Calculated properties

With HSE06, we obtain for a •In≡P2O dangling bond with an added F, near the Al$_2$O$_3$/InP(001) interface with In termination (0.4 Å into the InP from interface 1, the upper cation-terminated (001) face of InP against Al2O3) (remark: one site in one model; includes a wider rearrangement of the stack; the site was built around H, so may be tight; a lower structure may be missing; the passivant also bonds to other atoms; not checked against measurements) an E$_b$,F (positive if bound) w.r.t. interstitial F 9.1 Å into InP at E$_F$ = E$_V$(InP) of 0.77 eV and an E$_b$ (positive = bound) vs. F_i at 9.1 Å depth in InP, E$_F$ = (E$_V$ + E$_C$)/2 of InP of 1.46 eV.